First-principles data

crystal, symmetry, case, method, remark, result
As4CaCu8, I4/m, "As_{Cu} (q = 0) (9-fold site), 26-atom simulation cell", hybrid DFT (HSE06), -, DOS near EF (about ±0.4 eV) 0.198 states/eV per atom
Pt3AgCu8, C2/m, "(001) surface, 12.8 Å film", hybrid DFT (HSE06), "doubtful: the cells may differ in a second way, such as a distortion that only some of them made, so their differences needn't come from the stated change", work function φ 4.7 eV
KAs, P212121, "(001) surface, 17.3 Å film", DFT (r2SCAN), -, electron affinity (EA) 0.8 eV
CoCuFeGe2, P2/c, "Au_{Cu}, 1 out of 6", DFT (r2SCAN), -, unit-cell edge length a 3.899 Å; b-axis lattice constant 6.629 Å; c lattice constant 4.939 Å; average distance from the dopant site to its 12 nearest neighbors 2.673 Å; change in cell volume per atom 1.784 %